crystal, space group, system, theory, remark, result
diffusion of the interstitial H along the Σ5 (310)[001] symmetric tilt grain boundary in CsCl-type NiAl, -, -, r²SCAN, not checked against measurements, defect segregation energy with respect to bulk NiAl (negative = bound) -0.80 eV
tetragonal BaTiO3, P4mm, As on Ti's site, DD-RSH-CAM, the perfect host is probably unstable at 0 K; this method missed its lab check, (+1/-1) transition level above the valence band 2.97 eV; (+1/-1) transition level below the conduction band 1.39 eV
amorphous InGaZnO4 with a low mass density of 5.24 g cm⁻³, -, nearest metal to an H on metal at an O vacancy holding one H (charge -1; with two electrons trapped on metals), r2SCAN ΔSCF, "not checked against measurements; a learned potential made the glass; without the cell's charged background, about 0.2 eV higher per unit of positive charge; some sites may ionize in a larger cell; most sites are probably less stable than at charge +1", "mean shift in Zn 2p core-electron binding energy (ΔCEBE) across 8 sites where the atom is zinc, measured from that element's average in the defect-free film 0.06 eV; lowest shift in Zn 2p core-electron binding energy (ΔCEBE) among 8 zinc sites, measured from the zinc mean in the defect-free film -0.53 eV; highest zinc 2p binding-energy shift among the 8 sites occupied by zinc, with that element's mean in the defect-free film taken as zero 0.57 eV"
Ru(Me-amd)2(CO)2 adsorbed on Ru(0001) precovered with 5.0 H per nm², -, "1.59 nm² cell, Me-amd: N,N'-dimethylacetamidinate", rev-vdW-DF2, the search may have missed a lower arrangement of the layer, C–C bond length in the adsorbate 1.50 Å; internal Ru-C bond length of the adsorbate 2.06 Å; internal C-O bond length of the adsorbate 1.26 Å
"methyl-terminated amorphous SiO2 with residual OH (2.8 Si-CH3 and 1.4 OH per nm²), a model of SiOCH", -, "reaction O-H* + Al(iBu)3 → O-Al(iBu)2* + isobutane (Al(iBu)3 = triisobutylaluminium), 10 Pa gas pressure, 1.45 nm² cell", transition-state theory on HSE06-D3(BJ)//r2SCAN+rVV10, r2SCAN+rVV10 missed its lab check on sticking probabilities; crowded by its periodic images; one patch of a glass that a learned potential made; the slab may have a lower form, "log10(r_net / s⁻¹) per site at 150 °C, competing reactions neglected 4.3; log10(r_net / s⁻¹) per site at 250 °C, competing reactions neglected 4.2; log10(r_net / s⁻¹) per site at 350 °C, competing reactions neglected 4.2; log10(r_net / s⁻¹) per site at 450 °C, competing reactions neglected 4.1"
C3≡Si• dangling bond near the SiO2/4H-SiC(11-20) interface, -, "0.8 Å into the 4H-SiC from interface 2, total charge +1, reaction: Si-H + H on an anion → bare Si + H2", HSE06, one path at one site in one model; the H2 is bound to the site; this method missed its lab check, energy barrier from the initial state to the transition state 1.02 eV; reverse activation energy 0.14 eV; energy of the final state relative to the initial state 0.88 eV
a-In–Ga–Zn–O with cation ratio In:Ga:Zn = 1:1:2, -, "Zn atom (bonded to 5 O at 1.96 to 2.32 Å), quenched, defect-free, sample ID 4", LAK on r2SCAN geometries, such values missed their lab check; a learned potential made the glass, ⁶⁷Zn C_Q -8.3 MHz
elementary step SiIN(CH3)2* → SiN(CH3)2* + I* on Si-terminated MoSi2(10-11) (hexagonal phase), -, -, rev-vdW-DF2, the saddle has no imaginary mode on a rigid slab, "r(Si···I) of the scissile bond in the transition structure 2.75 Å; q_ads(TS), net Bader charge -0.22 e; ZPE difference between transition state and initial state -0.03 eV"
the gas-phase dissociative ionization e⁻ + Mo(NtBu)2 → Mo(NtBu) + NtBu⁺ (rearranged) + 2 e⁻, -, -, PBE0-D3(BJ)//ωB97X-D3(BJ), not checked against measurements; a ground state's spin is unsure, reaction threshold energy from thermochemistry at 0 K 10.72 eV
gaseous As(SMe)3, -, -, PBE0-D3(BJ), -, permanent dipole moment 0.78 D; HOMO level -6.59 eV; calculated ε_LUMO − ε_HOMO 5.61 eV; ZPE 309.2 kJ mol⁻¹; S° at T = 298 K 465 J/(mol K); wavenumber of the strongest IR-active mode in the harmonic approximation 3058 cm-1
gaseous PtBr, -, -, PBE0-D3(BJ), spin-orbit coupling is treated only roughly, permanent dipole moment 2.44 D; HOMO level -7.05 eV; calculated ε_LUMO − ε_HOMO 2.71 eV; ZPE 1.6 kJ mol⁻¹; S° at T = 298 K 268 J/(mol K); wavenumber of the strongest IR-active mode in the harmonic approximation 276 cm-1
gas-phase dissociative electron attachment e⁻ + SiMe3(NMe2) → SiMe3⁻ + NMe2, -, -, CCSD(T)//ωB97X-D3(BJ), not checked against measurements, reaction threshold energy from thermochemistry at 0 K 3.21 eV
amorphous HfO2 with 6.7×10¹⁴ OH/cm², -, "reaction O-H* + HfI4 → O-HfI3* + HI at a full inhibitor layer of trimethoxy(propyl)silane (bound by Si(nPr)(OMe)3 + H* → SiC5H13O2* + CH4O; 2.5 per nm²), A = 1.19 nm² per cell", r2SCAN+rVV10, not checked against measurements; an unconfirmed saddle; one patch of a glass that a learned potential made, "transition-state energy relative to the separated reactants 0.24 eV; reaction barrier from the adsorbed state 0.78 eV; inhibitor-induced shift in transition-state energy (inhibited minus uninhibited surface, each at its best site) 2.38 eV"
beta-Si3N4, -, "Si-H pair (Si_N–H_i), charge -1, spin 1/2, on the N site with 3 Si at a mean 1.74 Å, about C1 symmetry, nucleus: Si with 4 N at 1.70 to 1.74 Å, 4.05 Å from the atom with the most spin", PBEsol on HSE06 geometries, this charge is never the stable one, spin density integrated over the atom's Voronoi cell 0.006 electrons
gaseous Sb(SH)3⁺, -, "doublet, cation of: tris(sulfanyl)antimony", ωB97X-D3(BJ), -, zero-point energy 0.799 eV; minimum harmonic frequency ω_min 88 cm-1; maximum harmonic vibrational wavenumber 2735 cm-1
*SiClI3 → *SiI3 + *Cl on TaSi2(10-12) (Si-terminated), -, -, RPBE//rev-vdW-DF2, not checked against measurements, "surface reaction energy ΔE, each adsorbate in its own cell -1.08 eV"
gaseous Hf(SH), -, name: (sulfanyl)hafnium, ωB97M-V//ωB97X-D3(BJ), not checked against measurements; spin-contaminated; the neutral has a lower form, vertical ionization potential 6.78 eV; IE_ad 6.68 eV
aqueous-phase hydrolysis of the Ga-As linkage by H3O⁺ in the Ga(OH)2(H2O)-AsH2 cluster representing GaAs, -, hydrolysis in 1 M etchant with 3 extra explicit solvent waters, PBE0-D3(BJ)/SMD//B3LYP-D4, "this method missed its lab check; the metal has fewer neighbors than in many solids, so may react far more easily than its film; the metal may hold too few waters; ωB97M-V's barriers on metals are below measured ones", Gibbs energy of activation at 25 °C taken as the largest increase from the reactants or any preceding minimum 62.4 kJ mol⁻¹; per-bond log10 TST rate (rate in s⁻¹) for 1 M etchant at T = 25 °C 1.9
clean (110) facet of W, -, "reaction HfCp(NMe2)3 → C11H22HfN3* + H* (by C-H scission; HfCp(NMe2)3 = (cyclopentadienyl)tris(dimethylamido)hafnium) at a full inhibitor layer of butanoic acid (bound by nPrCOOH → C4H7O* + O* + ½ H2; 4.0 per nm²), less one molecule per cell,, A = 1.48 nm² per cell", r2SCAN+rVV10, -, atoms-in-molecules (AIM) charge of the reacting W atom at the transition state 0.53 e; atoms-in-molecules (AIM) charge of the reacting C atom at the transition state -0.45 e; atoms-in-molecules (AIM) charge of the reacting H atom at the transition state -0.07 e
RuAl(100) slab with one In atom substituted at the Ru site 4.3 Å below its Al-terminated surface, -, -, BEEF-vdW on rescaled rev-vdW-DF2 geometries, the same calculation in rev-vdW-DF2 missed its lab check on pure metals, E_form(In_Ru) with respect to InH3(g) − 3/2 H2(g) and solid Ru -0.76 eV
LaF3 (0001) surface, -, "reaction LaH* + F* + H2(g) → LaH2* + HF(g) at a top La atom (originally bonded to 9 F), surface area of 1.33 nm² per cell", r2SCAN+rVV10, not checked against measurements, reaction energy for uptake of the ligand 2.47 eV
"free-standing α-Al2O3(11-20) slab (corundum, R-3c) with 6 cation layers", -, "Miller indices referred to a 4.8 × 4.8 × 13.0 Å cell, 2 HF adsorbed per 36 Å² surface cell on each side", r2SCAN+rVV10, the same calculation in HSE06 missed its lab check; sensitive to the arrangement of H; the k-mesh can miss a band edge, depth of the bulk valence band maximum below the average of the two surface vacuum levels 8.07 eV
C2H4 on clean anatase TiO2(101), -, "coverage 0.86 × 10¹⁴ cm⁻², molecular state", rev-vdW-DF2//r2SCAN+rVV10, -, E_ad (negative values indicate attraction to the surface) -0.46 eV
short-circuited RuO2(100)/Pca2_1-ZrO2(001)/RuO2(100) heterostructure with each electrode terminated by its O plane, -, "8 cation planes thick, rutile RuO2 strained to fit the film, abrupt single-domain model, polarization counted from cubic fluorite, polarity named as it started", spin-polarized r2SCAN+rVV10 on geometries relaxed without spin, the same calculation in HSE06 missed its lab check; the film's middle turned into the tetragonal phase; an electrode reconstructed; sensitive to spin, electron injection barrier at the electrode from which the polarization points away 2.64 eV; n-type SBH (polarization into the interface) 2.70 eV; Φ_p (P pointing away from the interface) 1.98 eV; hole barrier Φ_h at the interface with positive bound polarization charge 1.93 eV
antiperovskite Sc3InN, -, r²SCAN geometry, r2SCAN+SOC, -, average Fermi velocity 3.56 ×10⁵ m/s
cristobalite-like GeSe2, I-42d, "Al on Ge's site, with the pure elements as reservoirs", r2SCAN+rVV10 with HSE06 band edges, not checked against measurements, formation energy ΔE_f with the Fermi level at the center of the bandgap -1.52 eV; defect charge state q (E_F at midgap) -1 e
gaseous bis(tert-butylimido)bis(dimethylamido)tungsten (W(NtBu)2(NMe2)2), -, "N atom (bonded to C and W; one of 2 alike), isolated molecule", r2SCAN+rVV10, -, d(N–C) 1.44 Å; d(N–W) 1.77 Å
"OH-covered Cu2O(100) (5.6 bridging OH per nm²), a model for native Cu oxide", -, "reaction O-H* + TiCl4 → O-TiCl3* + HCl, A = 1.43 nm² per cell", optB88-vdW//r2SCAN+rVV10, not checked against measurements; other bonds change too, "final-state energy with products adsorbed, relative to reactants at infinite separation -1.37 eV; reaction energy to the fully separated products, referenced to the separated reactants -0.83 eV; desorption energy of the gaseous by-product 0.54 eV"
"H transfer to the surface, SiHOC(CH3)(CHC(CH3)(O))* → SiOC(CH3)(CHC(CH3)(O))* + H*, on Rh(111)", -, -, RPBE//rev-vdW-DF2, not checked against measurements, "surface reaction energy ΔE, each adsorbate in its own cell -0.11 eV"
the reaction CH3CH2CH2CH2* → CH3CH2CH2CH* + H* on Ru/Si-terminated CsCl-type RuSi(110), -, -, r2SCAN+rVV10//rev-vdW-DF2, not checked against measurements, "surface reaction energy ΔE, each adsorbate in its own cell 0.43 eV"
a free-standing (-101) film of 8 cation layers cut from monoclinic (P21/c) Hf0.5Zr0.5O2, -, "Hf and Zr in alternate planes, with 2 H2O taken up on each face per 35 Å² cell", r2SCAN+rVV10, not checked against measurements; sensitive to the arrangement of H, "absolute vacuum-level difference between the two surfaces 0.00 eV; IE shift vs. bare film (from bulk E_v, avg. of both faces) -0.10 eV"
homogeneous gas reaction in which NbF5 and SiH2Cl2 swap ligands to yield NbClF4 and SiH2ClF, -, -, transition-state theory with Eckart tunneling on PBE0-D3(BJ)//ωB97X-D3(BJ), not checked against measurements, "log10 k at 100 °C (high-pressure limit, k in cm³ molecule⁻¹ s⁻¹) -21.4; log10 k at 200 °C (high-pressure limit, k in cm³ molecule⁻¹ s⁻¹) -20.0; log10 k at 300 °C (high-pressure limit, k in cm³ molecule⁻¹ s⁻¹) -19.0; log10 k at 400 °C (high-pressure limit, k in cm³ molecule⁻¹ s⁻¹) -18.2"